Computed values

| Compound | Symmetry | Functional | Result |
|---|---|---|---|
| MnCl2 | Pbcn | r2SCAN+U | average AM spin splitting 0.045 eV; E(lowest non-altermagnetic order) − E(lowest altermagnetic order) 8.7 meV per magnetic atom |
| KWSbO6 | Ima2 | HSE06 | calculated smallest valence-to-conduction band separation at the same k-point 4.67 eV |